DFT results

Formula  Symmetry  System  Functional  Mean distance from Ge to its 4 nearest neighbours [Å]  Mean distance from Si to its 4 nearest neighbours [Å]
monoclinic ordered Si0.375Ge0.375Sn0.25  Pc, No. 7  superlattice period 2 + 2  DFT-r2SCAN  2.533  2.471